DFT results

crystal	symmetry	method	enthalpy of formation [eV atom⁻¹]
orthorhombic ErSCl	Pmmn	r2SCAN+rVV10	-2.55